{"compound": "ordered Ga0.25In0.75N", "space_group": "P-43m, #215", "method": "PET-OMAD-S (machine-learned potential)", "average volume per atom [Å^3/atom]": 14.4}